Task: estimate the DFT-r2SCAN result for an In atom (bonded to 5 O; to 6 O without the defect; 3.50 Å from the defect) at an O vacancy holding one H (charge -1; as H on metal; the missing O was bonded to 1 In, 2 Ga and 1 Zn; nearest metals Ga at 2.0 Å, Zn at 2.0 Å, Ga at 2.2 Å, In at 2.4 Å and Zn at 3.3 Å) in amorphous InGaZnO4 (remark: not checked against measurements; a learned potential made the glass; it may ionize in a larger cell; metals trap two of the electrons, and in HSE06 such forms are almost never as stable as charge +1; without the cell's charged background, about 0.2 eV higher per unit of positive charge; with the core hole its sign may differ).
Answer: initial-state In 1s binding-energy shift (relative to its element's mean in the defect-free film) 0.48 eV and initial-state In 1s binding-energy shift (relative to the same atom without the defect) 0.05 eV